Calculated properties

NaNbN2 (space group R-3m) by r2SCAN meta-GGA -> theoretical density 4.98 g cm⁻³, formation energy with respect to competing phases -142 meV per atom
CrAuS2 (space group #166) by r2SCAN meta-GGA -> theoretical density 6.74 g cm⁻³, formation energy with respect to competing phases -62 meV per atom, cohesive energy Ec 3.96 eV/atom
MoWTe3Se (space group #6) by optB86b-vdW -> theoretical density 8.48 g cm⁻³, formation energy with respect to competing phases 28 meV per atom
PdK2H3 (space group #63) by r2SCAN+rVV10 -> theoretical density 3.01 g cm⁻³, formation energy with respect to competing phases 73 meV per atom, cohesive energy Ec 2.47 eV/atom, electronic density of states at the Fermi level N(EF) 0.12 per eV per atom
YN3H6 (space group #161) by r2SCAN meta-GGA -> theoretical density 2.21 g cm⁻³, formation energy with respect to competing phases 3 meV per atom, cohesive energy Ec 3.91 eV/atom
Rh8Cu3AlSn4 (space group Pm-3m) by r2SCAN meta-GGA -> theoretical density 10.72 g cm⁻³, formation energy with respect to competing phases 12 meV per atom, cohesive energy Ec 4.93 eV/atom, electronic density of states at the Fermi level N(EF) 0.21 per eV per atom
MgLi4P2 (space group #25) by r2SCAN meta-GGA -> theoretical density 1.76 g cm⁻³, formation energy with respect to competing phases 47 meV per atom, cohesive energy Ec 2.91 eV/atom
GaCu2Zr2 (space group #127) by r2SCAN meta-GGA -> theoretical density 7.46 g cm⁻³, cohesive energy Ec 4.74 eV/atom, electronic density of states at the Fermi level N(EF) 0.637 per eV per atom
PtCd2Te2Br4 (space group #164) by vdW-DF3-opt2 -> theoretical density 6.49 g cm⁻³, formation energy with respect to competing phases 22 meV per atom
Cd7Se6Br2 (space group #115) by r2SCAN+D4 -> theoretical density 5.32 g cm⁻³, formation energy with respect to competing phases 17 meV per atom
NbBi2SbO8 (space group #5) by r2SCAN+rVV10 -> theoretical density 8.01 g cm⁻³, formation energy with respect to competing phases 52 meV per atom, cohesive energy Ec 5.04 eV/atom
Pd3Cs2Si3 (space group #189) by DFT (PBEsol) -> theoretical density 5.06 g cm⁻³, electronic density of states at the Fermi level N(EF) 0.57 per eV per atom
AlN3Cl2 (space group #12) by r2SCAN+rVV10 -> theoretical density 2.34 g cm⁻³, formation energy with respect to competing phases 297 meV per atom, cohesive energy Ec 4.19 eV/atom
CaAuN (space group F-43m) by r2SCAN meta-GGA -> theoretical density 8.41 g cm⁻³, formation energy with respect to competing phases 584 meV per atom, electronic density of states at the Fermi level N(EF) 0.11 per eV per atom
Th2HgN2 (space group #139) by DFT (PBE) -> theoretical density 10.49 g cm⁻³, formation energy with respect to competing phases -89 meV per atom, cohesive energy Ec 5.98 eV/atom, electronic density of states at the Fermi level N(EF) 0.43 per eV per atom
AlAsO4 (space group Cmmm) by r2SCAN meta-GGA -> theoretical density 5.13 g cm⁻³, formation energy with respect to competing phases 10 meV per atom, cohesive energy Ec 5.14 eV/atom [expt.: AlAsO4 (P3121): density = 3.25 g/cm³]
Na3PO4 (space group #161) by r2SCAN meta-GGA -> theoretical density 2.71 g cm⁻³, formation energy with respect to competing phases 29 meV per atom, cohesive energy Ec 4.59 eV/atom [expt.: Na3PO4 (P-421c): cohesive energy = 3550.7 kJ/mol (enthalpy of atomisation at 298 K)]
OsBaN (space group #123) by r2SCAN+D3 -> theoretical density 8.80 g cm⁻³, formation energy with respect to competing phases 320 meV per atom, electronic density of states at the Fermi level N(EF) 0.42 per eV per atom
Al2IrRh (space group #225) by r2SCAN meta-GGA -> theoretical density 10.88 g cm⁻³, formation energy with respect to competing phases -3 meV per atom, cohesive energy Ec 6.04 eV/atom, electronic density of states at the Fermi level N(EF) 0.29 per eV per atom
W2Te3O15 (space group #167) by r2SCAN meta-GGA -> theoretical density 6.86 g cm⁻³, formation energy with respect to competing phases 17 meV per atom, cohesive energy Ec 4.73 eV/atom
TlAsO4 (space group #82) by r2SCAN meta-GGA -> theoretical density 5.48 g cm⁻³, formation energy with respect to competing phases 93 meV per atom, cohesive energy Ec 3.75 eV/atom
In2Hg3Se6 (space group #8) by optB86b-vdW -> theoretical density 6.73 g cm⁻³, formation energy with respect to competing phases 20 meV per atom
LiGeON (space group #62) by r2SCAN meta-GGA -> theoretical density 4.15 g cm⁻³, formation energy with respect to competing phases 35 meV per atom, cohesive energy Ec 4.55 eV/atom
Hg5MgLi (space group #123) by DFT (PBEsol) -> theoretical density 11.19 g cm⁻³, electronic density of states at the Fermi level N(EF) 0.32 per eV per atom
K2NaNb2O2(PO4)3 (space group Cc) by r2SCAN meta-GGA -> theoretical density 3.37 g cm⁻³, formation energy with respect to competing phases 41 meV per atom, cohesive energy Ec 5.56 eV/atom
AlInK2F8 (space group #1) by r2SCAN meta-GGA -> theoretical density 3.34 g cm⁻³, formation energy with respect to competing phases 24 meV per atom, cohesive energy Ec 4.50 eV/atom
Tl8B2Se6BrCl (space group #160) by r2SCAN meta-GGA -> theoretical density 6.71 g cm⁻³, cohesive energy Ec 3.12 eV/atom
Cu3Sr2O5 (space group #65) by rev-vdW-DF2 -> theoretical density 5.58 g cm⁻³, formation energy with respect to competing phases 13 meV per atom, electronic density of states at the Fermi level N(EF) 0.38 per eV per atom
Nb3Re3Si2B (space group Fmmm) by r2SCAN meta-GGA -> theoretical density 11.95 g cm⁻³, formation energy with respect to competing phases 251 meV per atom, cohesive energy Ec 6.76 eV/atom, electronic density of states at the Fermi level N(EF) 0.56 per eV per atom
Ti2O3S (space group #5) by r2SCAN meta-GGA -> theoretical density 3.37 g cm⁻³, cohesive energy Ec 6.32 eV/atom
Hg2I2ClF (space group Cm) by r2SCAN+rVV10 -> theoretical density 6.36 g cm⁻³, formation energy with respect to competing phases 59 meV per atom, cohesive energy Ec 1.83 eV/atom
AgCaAs (space group #189) by HSE06 hybrid DFT -> theoretical density 5.71 g cm⁻³, formation energy with respect to competing phases -74 meV per atom